- methylated amorphous SiO2 (a model of SiOCH), with 2.8 Si-CH3 and 1.4 OH per nm², carrying the product of O-H* + RuCp2 → O-Ru(C5H5)* + CpH, reaction Ru(C5H5)* + H2 → RuH* + CpH, at a gas pressure of 10 Pa, in a 1.45 nm² simulation cell: transition-state theory on r2SCAN+rVV10 (remark: not checked against measurements; a lower path may exist; a spin crossing wasn't calculated; its electronic state is in doubt; one patch of a glass that a learned potential made; the slab may have a lower form; with estimated vibrations) Arrhenius activation energy for reaction from the adsorbed state (250 °C) 1.44 eV, log10 of the prefactor of the reaction from the adsorbed state in s⁻¹ at 250 °C 13.1, decadic logarithm of the rate coefficient in s⁻¹ for reaction out of the adsorbed state at 250 °C -0.7, base-10 logarithm of the reverse rate coefficient in s⁻¹ at 250 °C 3.5, log₁₀ of the forward reaction rate per surface site (s⁻¹) at 250 °C, back reaction ignored -7.0